Simulation summary

HSE06 on r²SCAN+rVV10 geometries gives tetragonal (P42/nmc) Hf0.5Zr0.5O2 (clamped to the polar phase's (001) plane at -2% biaxial strain, in its own lowest orientation, one quasi-random Hf16Zr16O64 cell) (remark: the same calculation in r2SCAN+rVV10 missed its lab check) an energy relative to the polar o-phase (Pca2_1) film of 43.1 meV per formula unit.
DFT (r2SCAN) predicts that polar orthorhombic (Pca21) Hf₀.₅Zr₀.₅O₂ with Ti on 6.25% of the cation sites (clamped to the polar phase's (111) plane at -3% biaxial strain, in its own lowest orientation, one quasi-random Hf15Zr15Ti2O64 cell) (remark: not checked against measurements) has an energy relative to the polar o-phase (Pca2_1) film of -0.9 meV per formula unit.
DFT (r2SCAN) gives the tetragonal (P42/nmc) phase of ZrO₂ doped with Ca on 3.12% of cation sites, with 1.56% of the O sites vacant for charge compensation (clamped to the polar phase's (001) plane at -3% biaxial strain, in its own lowest orientation, one quasi-random Zr31CaO63 cell) (remark: the same calculation in r2SCAN+rVV10 missed its lab check) an energy relative to the polar o-phase (Pca2_1) film of -14.4 meV per formula unit.
DFT (r2SCAN) predicts that P21/c Hf₀.₅Zr₀.₅O₂ with 6.25% of the cations replaced by Y, charge-balanced by O vacancies at 1.56% site concentration (clamped to the polar phase's (111) plane at +2% biaxial strain, in its own lowest orientation, one quasi-random Hf15Zr15Y2O63 cell) (remark: not checked against measurements) has an energy relative to the polar o-phase (Pca2_1) film of -4.0 meV per formula unit.
DFT (r2SCAN) gives HfO₂ in the tetragonal P42/nmc phase (clamped to the polar phase's (001) plane at -1% biaxial strain, in its own lowest orientation) (remark: the same calculation in r2SCAN+rVV10 missed its lab check) an energy relative to the polar o-phase (Pca2_1) film of 84.7 meV per formula unit.
r²SCAN+rVV10 predicts that antipolar orthorhombic (Pbca) HfO2 with Ba on 3.12% of the cation sites and compensating vacancies on 1.56% of the O sites (clamped to the polar phase's (111) plane at -3% biaxial strain, in its own lowest orientation, one quasi-random Hf31BaO63 cell) (remark: not checked against measurements) has an energy relative to the polar o-phase (Pca2_1) film of -39.9 meV per formula unit.
HSE06 on r²SCAN+rVV10 geometries predicts that antipolar orthorhombic (Pbca) Hf0.5Zr0.5O2 with Ce on 6.25% of the cation sites (clamped to the polar phase's (111) plane at +1% biaxial strain, in its own lowest orientation, one quasi-random Hf15Zr15Ce2O64 cell) (remark: not checked against measurements) has an energy relative to the polar o-phase (Pca2_1) film of -3.4 meV per formula unit.
HSE06 on r²SCAN+rVV10 geometries predicts that ZrO₂ in the tetragonal P42/nmc phase (clamped to the polar phase's (001) plane at +2% biaxial strain, in its own lowest orientation) (remark: the same calculation in r2SCAN+rVV10 missed its lab check; the tetragonal cell is distorted, and is tetragonal only on average) has an energy relative to the polar o-phase (Pca2_1) film of -47.5 meV per formula unit.
DFT (r2SCAN) gives Si:HfO₂ in the antipolar Pbca phase, 6.25 cation% Si (clamped to the polar phase's (001) plane at -1% biaxial strain, in its own lowest orientation, one quasi-random Hf30Si2O64 cell) (remark: not checked against measurements) an energy relative to the polar o-phase (Pca2_1) film of 17.8 meV per formula unit.
HSE06 on r²SCAN+rVV10 geometries predicts that t-phase HfO₂ (space group P42/nmc) with 6.25 cation% Ce (clamped to the polar phase's (111) plane at +1% biaxial strain, in its own lowest orientation, one quasi-random Hf30Ce2O64 cell) (remark: the same calculation in r2SCAN+rVV10 missed its lab check; the tetragonal cell is distorted, and is tetragonal only on average) has an energy relative to the polar o-phase (Pca2_1) film of 59.4 meV per formula unit.
DFT-LDA predicts that the tetragonal (P42/nmc) phase of HfO₂ doped with Mg on 3.12% of cation sites, with 1.56% of the O sites vacant for charge compensation (clamped to the polar phase's (111) plane at +3% biaxial strain, in its own lowest orientation, one quasi-random Hf31MgO63 cell) (remark: the same calculation in r2SCAN+rVV10 missed its lab check; the tetragonal cell is distorted, and is tetragonal only on average) has an energy relative to the polar o-phase (Pca2_1) film of 1.6 meV per formula unit.
DFT (r2SCAN) predicts that ZrO₂ + 6.25 at.% Al (cation basis), orthorhombic Pbca, antipolar, with 1.56% of O sites empty to balance the dopant charge (clamped to the polar phase's (111) plane at +2% biaxial strain, in its own lowest orientation, one quasi-random Zr30Al2O63 cell) (remark: not checked against measurements; the polar phase is strongly distorted) has an energy relative to the polar o-phase (Pca2_1) film of 42.9 meV per formula unit.
DFT (r2SCAN) predicts that P21/c ZrO₂ with 3.12% of the cations replaced by Mg, charge-balanced by O vacancies at 1.56% site concentration (clamped to the polar phase's (111) plane at +1% biaxial strain, in its own lowest orientation, one quasi-random Zr31MgO63 cell) (remark: not checked against measurements; the monoclinic phase is strongly distorted) has an energy relative to the polar o-phase (Pca2_1) film of 23.1 meV per formula unit.
DFT-LDA predicts that P21/c Hf₀.₅Zr₀.₅O₂ with 6.25% of the cations replaced by Ga, charge-balanced by O vacancies at 1.56% site concentration (clamped to the polar phase's (001) plane at +2% biaxial strain, in its own lowest orientation, one quasi-random Hf15Zr15Ga2O63 cell) (remark: not checked against measurements) has an energy relative to the polar o-phase (Pca2_1) film of -68.6 meV per formula unit.
DFT-LDA predicts that P21/c Hf₀.₅Zr₀.₅O₂ with 6.25% of the cations replaced by Gd, charge-balanced by O vacancies at 1.56% site concentration (clamped to the polar phase's (001) plane at +1% biaxial strain, in its own lowest orientation, one quasi-random Hf15Zr15Gd2O63 cell) (remark: not checked against measurements) has an energy relative to the polar o-phase (Pca2_1) film of -29.2 meV per formula unit.
DFT (r2SCAN) gives ZrO₂ + 6.25 at.% Sc (cation basis), orthorhombic Pbca, antipolar, with 1.56% of O sites empty to balance the dopant charge (clamped to the polar phase's (111) plane at -2% biaxial strain, in its own lowest orientation, one quasi-random Zr30Sc2O63 cell) (remark: not checked against measurements) an energy relative to the polar o-phase (Pca2_1) film of -12.0 meV per formula unit.
DFT (PBEsol) gives the tetragonal (P42/nmc) phase of Hf₀.₅Zr₀.₅O₂ doped with Ca on 3.12% of cation sites, with 1.56% of the O sites vacant for charge compensation (clamped to the polar phase's (111) plane at 0% biaxial strain, in its own lowest orientation, one quasi-random Zr16Hf15CaO63 cell) (remark: the same calculation in r2SCAN+rVV10 missed its lab check) an energy relative to the polar o-phase (Pca2_1) film of 34.8 meV per formula unit.
DFT (PBEsol) gives ZrO₂ + 3.12 at.% Sr (cation basis), orthorhombic Pbca, antipolar, with 1.56% of O sites empty to balance the dopant charge (clamped to the polar phase's (001) plane at -3% biaxial strain, in its own lowest orientation, one quasi-random Zr31SrO63 cell) (remark: not checked against measurements) an energy relative to the polar o-phase (Pca2_1) film of -78.7 meV per formula unit.
HSE06 on r²SCAN+rVV10 geometries predicts that P21/c HfO₂ with 3.12% of the cations replaced by Ca, charge-balanced by O vacancies at 1.56% site concentration (clamped to the polar phase's (001) plane at +1% biaxial strain, in its own lowest orientation, one quasi-random Hf31CaO63 cell) (remark: not checked against measurements) has an energy relative to the polar o-phase (Pca2_1) film of -55.6 meV per formula unit.
DFT-LDA predicts that monoclinic (P21/c) Hf0.5Zr0.5O2 with La on 6.25% of the cation sites and compensating vacancies on 1.56% of the O sites (clamped to the polar phase's (001) plane at +2% biaxial strain, in its own lowest orientation, one quasi-random Hf15Zr15La2O63 cell) (remark: not checked against measurements) has an energy relative to the polar o-phase (Pca2_1) film of -42.0 meV per formula unit.
HSE06 on r²SCAN+rVV10 geometries gives t-phase HfO₂ (space group P42/nmc) with 6.25 cation% Ti (clamped to the polar phase's (111) plane at +2% biaxial strain, in its own lowest orientation, one quasi-random Hf30Ti2O64 cell) (remark: the same calculation in r2SCAN+rVV10 missed its lab check; the tetragonal cell is distorted, and is tetragonal only on average) an energy relative to the polar o-phase (Pca2_1) film of 35.6 meV per formula unit.